Calculated properties

rev-vdW-DF2 predicts that the conversion of the adsorbed aluminum complex Al(acac)(CH3)2 to Al(CH3)2* and acac* on RuAl(110) terminated by a plane of aluminum and ruthenium atoms (acac: acetylacetonate) (remark: this method puts whole depositions too far uphill) has a surface reaction energy ΔE, each adsorbate in its own cell of 0.64 eV.
r2SCAN+rVV10//rev-vdW-DF2 gives CH2C(C)OH* → CHC(C)OH* + H* on Ir(100) (remark: not checked against measurements) a surface reaction energy ΔE, each adsorbate in its own cell of -0.36 eV.
PBE0-D3(BJ) on r2SCAN+rVV10 geometries gives the reaction Si-C + HCl → Si-Cl + H-C of one molecule with one Si-C bond in amorphous silicon oxycarbide with 9% C and no H (modelled as Si42C10O64) (at one 1.97 Å bond picked for a low transition state, with the attacked Si bonded to 2 O and 2 C, and the leaving C to 4 Si at angles of 84°, 104° and 129° to the bond) (remark: the same calculation in r2SCAN+rVV10 missed its lab check on reaction energies; the glass is a bond-switching model) an overall reaction energy from the free gas molecule and guest-free glass to the product (negative if downhill) of 0.23 eV.
rev-vdW-DF2 on r2SCAN+rVV10 geometries gives the reaction Al-O + HCl → Al-Cl + H-O of one molecule with one Al-O bond in glassy LaAlO3 (attack at Al with 4 O nearest neighbors, breaking a typical 1.76 Å bond to O, which has 2 Al and 1 La neighbors and bond angles of 120° and 134° with that bond) (remark: the same calculation in r2SCAN+rVV10 missed its lab check on reaction energies; a learned potential made the glass; other bonds change too; the search is unsure in glasses with a metal; the molecule falls apart with no barrier; the attacked bond doesn't fully break) an overall reaction energy from the free gas molecule and guest-free glass to the product (negative if downhill) of 0.82 eV.
r2SCAN+rVV10//rev-vdW-DF2 predicts that the reaction NO* → N* + O* on Pt(111) (remark: not checked against measurements) has a surface reaction energy ΔE, each adsorbate in its own cell of -0.35 eV.
RPBE//r2SCAN+rVV10 gives the reaction Cl* + H* → HCl(g) (recombinative desorption) at two top atoms that face each other across a trough (Ge-Cl and Sn-H) on otherwise hydrogen-covered germanium (110) surface (slab model with a 1.36 nm² lateral cell) (remark: not checked against measurements) an energy of reaction to the separated products of 1.24 eV.
RPBE//rev-vdW-DF2 gives the reaction SiH3N(CH3)2* → N(CH3)2* + SiH3* on Mo(111) (remark: not checked against measurements) a surface reaction energy ΔE, each adsorbate in its own cell of -1.24 eV.
HSE06-D3(BJ)//r2SCAN+rVV10 with a ωB97M-V cluster correction predicts that the etch step (*Si)2(*SiH)Si(NH2) + HCl(g) → (*Si)2SiCl(NH2) + *SiH2 (HCl breaking the Si-Si dimer bond) on Si(100)-(2×1), with one H on each dimer atom (1.18 nm² cell) (remark: not checked against measurements) has a relative energy of the product (separated reactants = 0) of -1.15 eV.
r2SCAN+rVV10//rev-vdW-DF2 predicts that the elementary step Si2H6_ad → 2 SiH3_ad on Rh(111) with a F precoverage of 11.9 × 10¹⁴ atoms/cm² (slab area 1.01 × 10⁻¹⁴ cm² per cell) (remark: not checked against measurements; an adsorbed state may be short-lived; it may split as it lands; the slab's lower magnetic state isn't used) has a surface reaction energy ΔE, each adsorbate in its own cell of 0.29 eV.
r2SCAN+rVV10 predicts that the reaction O-H* + TiCl4 → O-TiCl3* + HCl (first ligand exchange) on hydroxylated m-ZrO2(-111) surface with 2.3 nm⁻² terminal OH, 2.3 nm⁻² bridging OH and 2.3 nm⁻² H2O (simulation box cross-sectional area: 1.33 nm2) (remark: not checked against measurements; other bonds change too) has a net energy change from isolated reactants to isolated products of -1.36 eV, a ΔE (separated reactants → adsorbed products, before desorption) of -1.86 eV and an energy of desorption of the volatile reaction product of 0.50 eV.
r2SCAN+rVV10//rev-vdW-DF2 gives the NiAl(100) surface reaction AlH(N(CH3)2) → AlH + N(CH3)2 (Al termination, all species adsorbed) (remark: this method puts whole depositions too far uphill) a surface reaction energy ΔE, each adsorbate in its own cell of -0.20 eV.
optB88-vdW//rev-vdW-DF2 gives the reaction SiBrI* → SiI* + Br* on Si-terminated Mo5Si3(110) (remark: not checked against measurements) a surface reaction energy ΔE, each adsorbate in its own cell of -0.46 eV.
r2SCAN+rVV10//rev-vdW-DF2 predicts that the decomposition of AlH(CH3)2* to Al(CH3)2* + H* over aluminum-terminated Al3Ti(110) with preadsorbed fluorine (15.0 atoms/nm²) (slab area 1.4 × 10⁻¹⁴ cm² per cell) (remark: this method puts whole depositions too far uphill; the surface itself rearranges; an adsorbed state may be short-lived; the layer has a lower arrangement that the search missed; may include a further rebuilding of the surface) has a surface reaction energy ΔE, each adsorbate in its own cell of -1.43 eV.
rev-vdW-DF2 on r2SCAN+rVV10 geometries predicts that the reaction Si-C + HCl → Si-Cl + H-C of one molecule with one Si-C bond in a-SiCN:H (21 at.% H, Si46N32C26H28) (typical Si–C bond (1.92 Å), Si coordinated by 1 H + 1 N + 2 C, leaving C coordinated by 4 Si, angles to the bond 97°, 111° and 119°) (remark: the same calculation in r2SCAN+rVV10 missed its lab check on reaction energies; the glass is a bond-switching model; this glass's gap and easiest reactions may be those of defects; the molecule splits at another bond first) has an overall reaction energy from the free gas molecule and guest-free glass to the product (negative if downhill) of 0.31 eV.
RPBE//rev-vdW-DF2 predicts that SiC(CH3)(NCH3)2* → Me-amd* + Si* on the Co(0001) surface (Me-amd: N,N'-dimethylacetamidinate) (remark: not checked against measurements) has a surface reaction energy ΔE, each adsorbate in its own cell of -1.13 eV.
rev-vdW-DF2 on r2SCAN+rVV10 geometries predicts that the reaction Si-O + HCl → Si-Cl + H-O of one molecule with one Si-O bond in amorphous Si4O5N2 (at one 1.61 Å bond picked as typical, with the attacked Si bonded to 2 O and 2 N, and the leaving O to 2 Si at an angle of 167° to the bond) (remark: the same calculation in r2SCAN+rVV10 missed its lab check on reaction energies; a learned potential made the glass) has an overall reaction energy from the free gas molecule and guest-free glass to the product (negative if downhill) of 1.16 eV.